{"formula": "gas-phase reaction Cu(MeCp) → Cu + MeCp", "xc": "PBE0-D3(BJ)", "shortest Cu-C distance to the leaving ligand in the reactant [Å]": 2.152, "longest Cu-C contact to the leaving ligand before dissociation, in the reactant [Å]": 2.171, "total Mayer-Wiberg bond order to the leaving ligand": 0.65, "QTAIM charge of the leaving ligand in the reactant [e]": -0.54, "unrelaxed electronic dissociation energy [kJ/mol]": 222}
{"formula": "gas-phase reaction Cu(C5Me5)2 → Cu(C5Me5) + C5Me5", "xc": "PBE0-D3(BJ)", "shortest Cu-C distance to the leaving ligand in the reactant [Å]": 2.037, "longest Cu-C contact to the leaving ligand before dissociation, in the reactant [Å]": 2.940, "total Mayer-Wiberg bond order to the leaving ligand": 0.68, "QTAIM charge of the leaving ligand in the reactant [e]": -0.27, "unrelaxed electronic dissociation energy [kJ/mol]": 265}
{"formula": "gas-phase reaction Cu(EtCp)2 → Cu(EtCp) + EtCp", "xc": "PBE0-D3(BJ)", "shortest Cu-C distance to the leaving ligand in the reactant [Å]": 2.029, "longest Cu-C contact to the leaving ligand before dissociation, in the reactant [Å]": 3.051, "total Mayer-Wiberg bond order to the leaving ligand": 0.77, "QTAIM charge of the leaving ligand in the reactant [e]": -0.28, "unrelaxed electronic dissociation energy [kJ/mol]": 256}